DFT results

Calculations on the gas-phase protolysis Rh(EtCp)(CO)2 + HCOOH → Rh(HCOO)(CO)2 + EtCpH (EtCpH: 1-ethylcyclopentadiene) with ωB97X-D3(BJ) yield a reacting Rh-C bond length in reactant 1 of 2.22 Å, a Rh–C Mayer bond order in the first reactant (reacting bond) of 1.67, a net charge on the Rh atom in reactant 1 by Hirshfeld partitioning of 0.21 e, a r(H-O) for the reacting bond of reactant 2 of 0.97 Å and a MBO(H–O) for the reacting bond in the second reactant of 0.95.